DFT results

Compound; Space group; Case; Method; Remark; Result
tetragonal Al3MnNi2 (110); P4/mmm; film 4.0 angstroms in thickness; PBEsol; -; "average nearest-neighbor distance 2.454 angstrom; z_max − z_min of the slab's atomic positions 2.285 angstrom; minimum distance between any two atoms 2.423 angstrom"
triclinic BiO4Pd2; P-1; substitutional In on the Bi site (In_Bi), sublattice concentration 1/4; v2-sregTM; -; DOS near EF (about ±0.4 eV) 0.208 states/eV per atom
monoclinic CdGa4Sb4Te; Cm; -; r2SCAN; -; "unit-cell parameter a 7.564 angstrom; b lattice parameter 4.387 angstrom; c 18.25 angstrom; mass density 5.570 g cm⁻³; average nearest-neighbor distance 2.669 angstrom; average distance from Te to the nearest atom 2.643 angstrom"
hexagonal Co3Mo2Rh3; P-6m2; substitutional Mn on the Co site (Mn_Co), sublattice concentration 1/9; r2SCAN; -; ΔE_sub -0.01 eV
alpha-N2SZr2 (11-20); -; film 5.4 angstroms in thickness; HLE17; -; ionisation energy 5.18 eV
tetragonal Fe2KLaO6; P4/mmm; neutral K monovacancy (V_K), 40-atom supercell, elemental reference states; HSE06; doubtful: it includes the strain energy of another functional's geometry; E_form 4.40 eV
orthorhombic Cs2PdS2 (100); Cmc21; film 5.5 angstroms in thickness; HSE12+SOC; doubtful: so small a gap may close between the k-points; calculated energy gap 0.09 eV
Ni7AgB4; Imma; middle pair; r2SCAN; -; "DOS near EF (about ±0.4 eV) 0.564 states/eV per atom; pair association energy (negative favors association) -0.222 eV"
hexagonal MnMoP2; P63/mmc; neutral Mo monovacancy (V_Mo), 32-atom simulation cell; HSE06; -; "DOS near EF (about ±0.4 eV) 0.330 states/eV per atom; spin polarization ratio near the Fermi energy -31.06 %; total magnetic moment per cell 20.27 Bohr magnetons; maximum local spin moment 3.022 Bohr magnetons"
tetragonal Co2CsP2 (100); I4/mmm; film 5.5 angstroms in thickness; LDA; doubtful: it includes the strain energy of another functional's geometry; surface energy 1.37 J/m^2
Td-Te2W; -; two-dimensional crystal, thickness of 2 layers; rev-vdW-DF2; -; DOS near EF (about ±0.2 eV) 0.184 states/eV per atom
In4Ti5; -; (110)-oriented film, thickness ~7 Å, Al replacing the outermost In atoms; r2SCAN; doubtful; magnetic moment 0.29 Bohr magnetons per atom
cubic SSe3Zn4; P-43m; neutral S monovacancy (V_S), 32-atom simulation cell; HSE06; -; "calculated largest Eg near the Fermi energy 2.671 eV; calculated HOMO-LUMO gap 2.671 eV"
orthorhombic AsCdGeP; I212121; -; MACE-MPA-0 (machine-learned potential); -; formation energy -0.10 eV per atom
RuCoGaGe; F-43m; (110) surface, 8.3 Å film; HSE06; -; calculated energy gap 0.00 eV
D022 TaPd3; I4/mmm; Ag substituting for Ta, 1 in 9; HSE06; doubtful: it includes the strain energy of another functional's geometry; ΔE_sub 1.90 eV
hexagonal MoP2Pd; P63/mmc; neutral interstitial P (P_i), 32-atom supercell, elemental reference states; MS0; doubtful: it includes the strain energy of another functional's geometry; E_form 2.73 eV
trigonal BiO6PtRa; P312; neutral interstitial Pt (Pt_i), 27-atom simulation cell; r2SCAN+rVV10; -; DOS near EF (about ±0.4 eV) 0.564 states/eV per atom
orthorhombic Br2Cl2CuRb2; Cmce; -; LAK; -; maximum local spin moment 0.563 Bohr magnetons
trigonal C2Ga2Mo3V; P3m1; -; r2SCAN; -; "unit-cell parameter a 3.017 angstrom; c 13.04 angstrom; mass density 8.114 g cm⁻³; average nearest-neighbor distance 2.242 angstrom; minimum distance between any two atoms 2.026 angstrom"
trigonal AsGa3P2; P3m1; neutral interstitial Ga (Ga_i), 48-atom supercell, elemental reference states; AM05; doubtful: it includes the strain energy of another functional's geometry; E_form 2.46 eV
orthorhombic CNY4 (110); Imma; film 7.5 angstroms in thickness; PBEsol; -; DOS near EF (about ±0.2 eV) 0.928 states/eV per atom
hexagonal Bi2O9Si3; P63/m; substitutional Se on the Bi site (Se_Bi), sublattice concentration 1/4; r2SCAN; -; "total magnetic moment per cell 1 Bohr magnetons; maximum local spin moment 0.302 Bohr magnetons"
orthorhombic Mg3O7Zn4; Imm2; substitutional In on the Mg site (In_Mg) (site 2 of 2), sublattice concentration 1/6; HSE06; doubtful: it includes the strain energy of another functional's geometry; ΔE_sub 3.81 eV
monoclinic GaN8ScY6; P2/m; neutral Li interstitial defect (Li_i), 32-atom simulation cell; r2SCAN; doubtful: a reported test of magnetic order or of stability may not show what is said of it; largest displacement of a host atom 1.018 angstrom
tetragonal Ag5Zr3; P4/mmm; -; HSE06; doubtful: it includes the strain energy of another functional's geometry; formation energy -0.01 eV per atom
orthorhombic BaMgO2 (001); Pnma; film 6.0 angstroms in thickness; vdW-DF; doubtful: it includes the strain energy of another functional's geometry; surface energy 1.10 J/m^2
half-Heusler RuSbZr; -; substitutional Pb on the Sb site (Pb_Sb), 25% Pb-doped; WC; -; DOS near EF (about ±0.4 eV) 1.138 states/eV per atom
monoclinic CdCu2In2Se5 (010); Cm; film 4.1 angstroms in thickness; HSE12; doubtful: it includes the strain energy of another functional's geometry; surface energy 0.29 J/m^2
Ba2MnWO6; I4/mmm; -; PBEsol+DMFT; not the ground state; "long-time d-shell moment in the paramagnet (maximum over sites) 4.783 Bohr magnetons; largest unscreened (instantaneous) d-shell local moment 4.805 Bohr magnetons"
GeMnRhTi; -; (110)-oriented film, approximately 13 Å thick; PBEsol; -; work function 4.47 eV
tetragonal Ni6PdV; P4/mmm; neutral Ni-on-Pd antisite defect (Ni_Pd), 32-atom supercell, elemental reference states; optPBE-vdW; doubtful: it includes the strain energy of another functional's geometry; E_form -0.25 eV